Simulation summary

the loss of one H atom from adsorbed CH3CH2OH to the Ru(0001) surface, leaving CH2CH2OH* and H*, at a CH2CHCHCH2 precoverage of 2.0 per nm² (A = 1.02 nm²) was studied in rev-vdW-DF2 (remark: this method missed its lab check on clean surfaces' barriers; it binds differently on the clean surface), where its transition-state energy relative to that on the clean surface, both referenced to the gas phase equals 0.41 eV.